DFT results

Calculations on molybdenum interstitial in amorphous Na2Si2O5 (net charge +2, Fermi energy at midgap, cell average over ground-state sites) with DD-PBE0 on r2SCAN geometries (remark: not checked against measurements; a learned potential made the glass) yield an E_sol vs. isolated Mo atom of -4.51 eV. Calculations on iridium interstitial in amorphous Ta2O5 (q = 0, average of the lowest-energy sites of the cells) with PBEsol on r2SCAN geometries (remark: not checked against measurements; a learned potential made the glass) yield a solution energy referenced to bulk Ir of 3.60 eV and an E_sol vs. isolated Ir atom of -4.77 eV. With optB86b-vdW on r2SCAN geometries, we obtain for Hf on Ru's site in RuTi in Pm-3m (rich limits set by the pure elements or spontaneous vacancies, ignoring other compounds) (remark: not checked against measurements; may not be converged with the cell's size) a solution energy of Hf under Ru-rich conditions, relative to bulk Hf of 2.59 eV and a solution energy of Hf under Ti-rich conditions, relative to bulk Hf of 1.06 eV. Calculations on Nb in an interstitial position (Nb_i) in C1 Zr1 in Fm-3m with optB86b-vdW on r2SCAN geometries (remark: not checked against measurements) yield a solution energy of Nb relative to bulk Nb of 8.52 eV. With rev-vdW-DF2 on r2SCAN+rVV10 geometries, we obtain for one H2O molecule in amorphous GeS2 (at one cell's lowest site, centred 2.41 Å from the nearest atom of the undisturbed glass, closest contact H to S 2.14 Å) (remark: not checked against measurements; a learned potential made the glass; bonds of the glass change) an E_sol (vs. free gas, < 0 if bound) of -0.50 eV. Calculations on Ar at a vacancy trap on the Al sublattice of Al1 C1 Ti2 in P6_3/mmc (Ar adjacent to 6 Ti and 6 Al, E_f(vacancy) included, reference states: Ar gas for the solute, pure Al for the removed atom) with PBEsol on rescaled r2SCAN geometries (remark: not checked against measurements) yield a solution energy E_sol excluding zero-point energy of 4.84 eV and a ZPE-corrected solution energy (ZPE from r2SCAN) of 4.87 eV. Calculations on interstitial F in TiTaN2 in I41/amd (most stable site, F taken from HF with release of H2) with PBEsol on rescaled r2SCAN geometries (remark: not checked against measurements; the real crystal is probably full of vacancies, unlike this ideal one) yield a solution energy E_sol excluding zero-point energy of 4.94 eV and a ZPE-corrected solution energy (ZPE from r2SCAN) of 4.90 eV. With RPBE on r2SCAN geometries, we obtain for Ca on Au's site in AuAl2 in Fm-3m (remark: not checked against measurements) a defect formation energy of dissolved Ca, chemical potentials fixed by bulk Ca and bulk Au of 3.36 eV. With PBEsol on r2SCAN geometries, we obtain for Zn on Al's site in Mo3Al in Pm-3n (rich limits set by the pure elements or spontaneous vacancies, ignoring other compounds) (remark: not checked against measurements) a solution energy of Zn under Mo-rich conditions, relative to bulk Zn of -0.07 eV and a solution energy of Zn under Al-rich conditions, relative to bulk Zn of 0.89 eV. Calculations on Rh at the Si position (RhSi) in Nb1 Si2 in P6_222 with RPBE on r2SCAN geometries (remark: not checked against measurements) yield a defect formation energy of dissolved Rh, chemical potentials fixed by bulk Rh and bulk Si of 1.03 eV. With r2SCAN, we obtain for Ti at the Pd position (TiPd) in Pd2 Si1 in P-62m (energetically preferred site among the inequivalent ones) (remark: not checked against measurements) a defect formation energy of dissolved Ti, chemical potentials fixed by bulk Ti and bulk Pd of 0.07 eV. With optB86b-vdW on r2SCAN geometries, we obtain for Ge at the Al position (GeAl) in Al1 C1 Ta2 in P6_3/mmc (remark: not checked against measurements) a defect formation energy of dissolved Ge, chemical potentials fixed by bulk Ge and bulk Al of 0.25 eV.